DFT results

formula, system, theory, remark, E_vac − E_VBM averaged over both surfaces [eV], electron affinity averaged over both surfaces [eV], theoretical energy band gap (counting any surface states) [eV]
"slab model of the monoclinic HfO2 (001) surface (P21/c, free-standing, 6 cation layers)", "at -1.5% biaxial strain, bare", one-shot HSE06 on r²SCAN+rVV10 orbitals and geometries, not checked against measurements; the k-mesh can miss a band edge, 8.33, 2.87, 5.5